First-principles data

When MnIr (Pm-3m, No. 221) is calculated with DFT (PBEsol), the density is 15.17 g/cm³, the mean distance to the closest neighbouring atom is 2.600 angstrom, the lattice constant a is 3.002 angstrom and the mean distance between the manganese site and the 8 closest atoms is 2.600 angstrom. We ran DFT (PBEsol) on HfN (P63/mmc) (started as NiAs type) and found that its density is 13.58 g/cm³, its mean distance to the closest neighbouring atom is 2.280 angstrom, its lattice constant a is 3.114 angstrom, its unit cell dimension c is 5.608 angstrom and its d_min(Hf–any atom) is 2.280 angstrom. In experiments on HfN (NaCl type, Fm-3m), the density is 13.8 g/cm³ (X-ray density).